Compound  Space group  Case  Functional  Remark  Result
LaNiCuSn<sub>2</sub>  #129  -  r2SCAN meta-GGA  -  ratio of the second-largest to the largest principal plasma energy 1; flat-surface solar absorptance 46 %; luminous transmittance in daylight (10 nm film) 33 %; plasmonic quality factor −ε<sub>1</sub>/ε<sub>2</sub> at 633 nm 0.00; reflectivity R(λ = 633 nm) 45 %; reflectivity difference ΔR between polarisations at λ = 633 nm 4 points
CrB-type SrSi  Cmcm  -  r2SCAN meta-GGA  -  ratio of the second-largest to the largest principal plasma energy 0.70; flat-surface solar absorptance 63 %; luminous transmittance in daylight (10 nm film) 33 %; plasmonic quality factor −ε<sub>1</sub>/ε<sub>2</sub> at 250 nm 0.37; reflectivity R(λ = 250 nm) 45 %; reflectivity difference ΔR between polarisations at λ = 250 nm 8 points
Ti4NiBi2  I4/mcm  -  r²SCAN+rVV10  -  ratio of the second-largest to the largest principal plasma energy 1; flat-surface solar absorptance 45 %; luminous transmittance in daylight (10 nm film) 23 %; plasmonic quality factor −ε<sub>1</sub>/ε<sub>2</sub> at 633 nm 0.00; reflectivity R(λ = 633 nm) 53 %; reflectivity difference ΔR between polarisations at λ = 633 nm 1 points
Bi<sub>4</sub>InTe<sub>7</sub>  #164  -  r²SCAN+rVV10  -  ratio of the second-largest to the largest principal plasma energy 1; flat-surface solar absorptance 40 %; luminous transmittance in daylight (10 nm film) 8 %; plasmonic quality factor −ε<sub>1</sub>/ε<sub>2</sub> at 633 nm 0.00; reflectivity R(λ = 633 nm) 58 %; reflectivity difference ΔR between polarisations at λ = 633 nm 4 points
GaNb<sub>3</sub>N<sub>4</sub>  #221  -  r2SCAN meta-GGA  -  ratio of the second-largest to the largest principal plasma energy 1; flat-surface solar absorptance 16 %; luminous transmittance in daylight (10 nm film) 44 %; plasmonic quality factor −ε<sub>1</sub>/ε<sub>2</sub> at 633 nm 3.55; reflectivity R(λ = 633 nm) 89 %; average interband ε<sub>2</sub> from 800 to 2500 nm 50.5
La<sub>4</sub>GeAsTe<sub>2</sub>  #166  -  r2SCAN meta-GGA  -  ratio of the second-largest to the largest principal plasma energy 1; flat-surface solar absorptance 67 %; luminous transmittance in daylight (10 nm film) 47 %; plasmonic quality factor −ε<sub>1</sub>/ε<sub>2</sub> at 633 nm 0.00; reflectivity R(λ = 633 nm) 28 %; reflectivity difference ΔR between polarisations at λ = 633 nm 2 points
Sc<sub>7</sub>Ga<sub>2</sub>Te<sub>2</sub>  #44  -  r²SCAN+rVV10  -  ratio of the second-largest to the largest principal plasma energy 0.53; flat-surface solar absorptance 52 %; luminous transmittance in daylight (10 nm film) 32 %; plasmonic quality factor −ε<sub>1</sub>/ε<sub>2</sub> at 633 nm 0.00; reflectivity R(λ = 633 nm) 47 %; reflectivity difference ΔR between polarisations at λ = 633 nm 5 points
Zr3Zn3N  Fd-3m  -  r2SCAN meta-GGA  -  ratio of the second-largest to the largest principal plasma energy 1; flat-surface solar absorptance 46 %; luminous transmittance in daylight (10 nm film) 30 %; plasmonic quality factor −ε<sub>1</sub>/ε<sub>2</sub> at 633 nm 0.01; reflectivity R(λ = 633 nm) 52 %; reflectivity difference ΔR between polarisations at λ = 633 nm 0 points
HoNiCu4  P-6m2  -  r2SCAN meta-GGA  -  ratio of the second-largest to the largest principal plasma energy 0.68; flat-surface solar absorptance 31 %; luminous transmittance in daylight (200 nm film) 0.00 %; plasmonic quality factor −ε<sub>1</sub>/ε<sub>2</sub> at 555 nm 0.43; reflectivity R(λ = 555 nm) 60 %; reflectivity difference ΔR between polarisations at λ = 555 nm 7 points
Fe5Co4  I4/mmm  -  r2SCAN meta-GGA  -  ratio of the second-largest to the largest principal plasma energy 0.96; flat-surface solar absorptance 36 %; luminous transmittance in daylight (10 nm film) 26 %; plasmonic quality factor −ε<sub>1</sub>/ε<sub>2</sub> at 250 nm 1.07; reflectivity R(λ = 250 nm) 62 %; reflectivity difference ΔR between polarisations at λ = 250 nm 1 points
Y<sub>3</sub>Hf<sub>2</sub>N<sub>4</sub>  #164  -  r2SCAN meta-GGA  -  ratio of the second-largest to the largest principal plasma energy 1; flat-surface solar absorptance 38 %; luminous transmittance in daylight (10 nm film) 56 %; plasmonic quality factor −ε<sub>1</sub>/ε<sub>2</sub> at 633 nm 1.10; reflectivity R(λ = 633 nm) 68 %; reflectivity difference ΔR between polarisations at λ = 633 nm 3 points
Fe<sub>13</sub>Si<sub>2</sub>  #2  -  r2SCAN meta-GGA  -  ratio of the second-largest to the largest principal plasma energy 0.96; flat-surface solar absorptance 38 %; luminous transmittance in daylight (200 nm film) 0.00 %; plasmonic quality factor −ε<sub>1</sub>/ε<sub>2</sub> at 555 nm 0.11; reflectivity R(λ = 555 nm) 54 %; reflectivity difference ΔR between polarisations at λ = 555 nm 2 points
Ti<sub>2</sub>AlGe<sub>3</sub>  #38  -  r²SCAN+rVV10  -  ratio of the second-largest to the largest principal plasma energy 0.68; flat-surface solar absorptance 46 %; luminous transmittance in daylight (10 nm film) 20 %; plasmonic quality factor −ε<sub>1</sub>/ε<sub>2</sub> at 633 nm 0.00; reflectivity R(λ = 633 nm) 51 %; reflectivity difference ΔR between polarisations at λ = 633 nm 8 points
Sc4SiS2  Cmcm  -  r2SCAN meta-GGA  -  ratio of the second-largest to the largest principal plasma energy 0.89; flat-surface solar absorptance 52 %; luminous transmittance in daylight (200 nm film) 0.00 %; plasmonic quality factor −ε<sub>1</sub>/ε<sub>2</sub> at 555 nm 0.00; reflectivity R(λ = 555 nm) 39 %; reflectivity difference ΔR between polarisations at λ = 555 nm 8 points
Hf2Pt3  Cmcm  -  r²SCAN+rVV10  -  ratio of the second-largest to the largest principal plasma energy 0.97; flat-surface solar absorptance 51 %; luminous transmittance in daylight (10 nm film) 40 %; plasmonic quality factor −ε<sub>1</sub>/ε<sub>2</sub> at 633 nm 0.00; reflectivity R(λ = 633 nm) 35 %; reflectivity difference ΔR between polarisations at λ = 633 nm 7 points
TaAu<sub>3</sub>  #123  -  r2SCAN meta-GGA  -  ratio of the second-largest to the largest principal plasma energy 1; flat-surface solar absorptance 34 %; luminous transmittance in daylight (10 nm film) 31 %; plasmonic quality factor −ε<sub>1</sub>/ε<sub>2</sub> at 633 nm 0.57; reflectivity R(λ = 633 nm) 63 %; reflectivity difference ΔR between polarisations at λ = 633 nm 9 points
Ti<sub>5</sub>Tl  #65  -  r2SCAN meta-GGA  -  ratio of the second-largest to the largest principal plasma energy 0.68; flat-surface solar absorptance 41 %; luminous transmittance in daylight (10 nm film) 19 %; plasmonic quality factor −ε<sub>1</sub>/ε<sub>2</sub> at 350 nm 0.27; reflectivity R(λ = 350 nm) 52 %; reflectivity difference ΔR between polarisations at λ = 350 nm 11 points
Fe<sub>5</sub>CoGa<sub>2</sub>  #115  -  r2SCAN meta-GGA  -  ratio of the second-largest to the largest principal plasma energy 0.98; flat-surface solar absorptance 38 %; luminous transmittance in daylight (10 nm film) 23 %; plasmonic quality factor −ε<sub>1</sub>/ε<sub>2</sub> at 633 nm 0.01; reflectivity R(λ = 633 nm) 56 %; reflectivity difference ΔR between polarisations at λ = 633 nm 0 points
TiMo<sub>7</sub>  #123  -  r2SCAN meta-GGA  -  ratio of the second-largest to the largest principal plasma energy 1; flat-surface solar absorptance 33 %; luminous transmittance in daylight (10 nm film) 15 %; plasmonic quality factor −ε<sub>1</sub>/ε<sub>2</sub> at 633 nm 0.14; reflectivity R(λ = 633 nm) 63 %; reflectivity difference ΔR between polarisations at λ = 633 nm 2 points
NbSi  #63  -  r2SCAN meta-GGA  -  ratio of the second-largest to the largest principal plasma energy 0.73; flat-surface solar absorptance 43 %; luminous transmittance in daylight (10 nm film) 22.8 %; plasmonic quality factor −ε<sub>1</sub>/ε<sub>2</sub> at 555 nm 0.00; reflectivity R(λ = 555 nm) 51 %; reflectivity difference ΔR between polarisations at λ = 555 nm 7 points
CaBi2  Cmcm  -  r²SCAN+rVV10  -  ratio of the second-largest to the largest principal plasma energy 0.95; flat-surface solar absorptance 35 %; luminous transmittance in daylight (10 nm film) 26 %; plasmonic quality factor −ε<sub>1</sub>/ε<sub>2</sub> at 1550 nm 0.58; reflectivity R(λ = 1550 nm) 77 %; reflectivity difference ΔR between polarisations at λ = 1550 nm 26 points
La2O  R-3m  -  r2SCAN meta-GGA  -  ratio of the second-largest to the largest principal plasma energy 1; flat-surface solar absorptance 42 %; luminous transmittance in daylight (10 nm film) 44 %; plasmonic quality factor −ε<sub>1</sub>/ε<sub>2</sub> at 633 nm 0.68; reflectivity R(λ = 633 nm) 60 %; reflectivity difference ΔR between polarisations at λ = 633 nm 4 points
SmCuAl  #189  -  r2SCAN meta-GGA  -  ratio of the second-largest to the largest principal plasma energy 0.72; flat-surface solar absorptance 43 %; luminous transmittance in daylight (200 nm film) 0.00 %; plasmonic quality factor −ε<sub>1</sub>/ε<sub>2</sub> at 555 nm 0.03; reflectivity R(λ = 555 nm) 54 %; reflectivity difference ΔR between polarisations at λ = 555 nm 3 points
Sc<sub>3</sub>TiPd<sub>4</sub>  #123  -  r2SCAN meta-GGA  -  ratio of the second-largest to the largest principal plasma energy 1; flat-surface solar absorptance 38 %; luminous transmittance in daylight (10 nm film) 58 %; plasmonic quality factor −ε<sub>1</sub>/ε<sub>2</sub> at 633 nm 0.91; reflectivity R(λ = 633 nm) 60 %; reflectivity difference ΔR between polarisations at λ = 633 nm 1 points
Y4MnGa12  Im-3m  -  r2SCAN meta-GGA  -  ratio of the second-largest to the largest principal plasma energy 1; flat-surface solar absorptance 34 %; luminous transmittance in daylight (10 nm film) 16 %; plasmonic quality factor −ε<sub>1</sub>/ε<sub>2</sub> at 300 nm 0.57; reflectivity R(λ = 300 nm) 58 %; reflectivity difference ΔR between polarisations at λ = 300 nm 0 points
NbNiAs<sub>2</sub>  #62  -  r2SCAN meta-GGA  -  ratio of the second-largest to the largest principal plasma energy 0.97; flat-surface solar absorptance 47 %; luminous transmittance in daylight (200 nm film) 0.00 %; plasmonic quality factor −ε<sub>1</sub>/ε<sub>2</sub> at 555 nm 0.00; reflectivity R(λ = 555 nm) 47 %; reflectivity difference ΔR between polarisations at λ = 555 nm 6 points
Ga4BiSb3  P-43m  wavelength: 231, thickness: 10  r²SCAN+rVV10  only rough, in a semimetal  ratio of the second-largest to the largest principal plasma energy 1
Sc<sub>3</sub>Mg<sub>2</sub>Zr  #123  -  r²SCAN+rVV10  -  ratio of the second-largest to the largest principal plasma energy 1; flat-surface solar absorptance 39 %; luminous transmittance in daylight (10 nm film) 31 %; plasmonic quality factor −ε<sub>1</sub>/ε<sub>2</sub> at 633 nm 0.35; reflectivity R(λ = 633 nm) 58 %; reflectivity difference ΔR between polarisations at λ = 633 nm 4 points
MnFeCo<sub>2</sub>  #225  -  r2SCAN meta-GGA  -  ratio of the second-largest to the largest principal plasma energy 1; flat-surface solar absorptance 42 %; luminous transmittance in daylight (10 nm film) 16 %; plasmonic quality factor −ε<sub>1</sub>/ε<sub>2</sub> at 633 nm 0.00; reflectivity R(λ = 633 nm) 59 %; reflectivity difference ΔR between polarisations at λ = 633 nm 0 points
TaNb<sub>3</sub>In<sub>2</sub>C<sub>2</sub>  #156  -  r2SCAN meta-GGA  -  ratio of the second-largest to the largest principal plasma energy 1; flat-surface solar absorptance 48 %; luminous transmittance in daylight (200 nm film) 0.00 %; plasmonic quality factor −ε<sub>1</sub>/ε<sub>2</sub> at 555 nm 0.00; reflectivity R(λ = 555 nm) 47 %; reflectivity difference ΔR between polarisations at λ = 555 nm 6 points
Ti<sub>2</sub>NbPd  #225  -  r²SCAN+rVV10  -  ratio of the second-largest to the largest principal plasma energy 1; flat-surface solar absorptance 30 %; luminous transmittance in daylight (200 nm film) 0.00 %; plasmonic quality factor −ε<sub>1</sub>/ε<sub>2</sub> at 555 nm 0.54; reflectivity R(λ = 555 nm) 70 %; reflectivity difference ΔR between polarisations at λ = 555 nm 0 points
CaAuP  P63/mmc  -  r2SCAN meta-GGA  only rough, in a semimetal  ratio of the second-largest to the largest principal plasma energy 1